Simulation summary

crystal & case & functional & remark & binding energy offset of the indium 3d5/2 photoemission peak from the substrate's own peak [eV] \\
\hline
bare amorphous InGaZnO4 & surface In atom (bonded to 4 O, and to N of the adsorbate; 1.1 Å below the adsorbate-free surface's top heavy atom) beside intact adsorbed Hf(NMe2)4, coverage 0.86 per nm² & HSE06 ΔSCF on r2SCAN+rVV10 geometries & its lab check passed, but had no case like this; one small patch, and a learned potential made the glass; partly dissociated, with a bond stretched by over 18% & -0.20 \\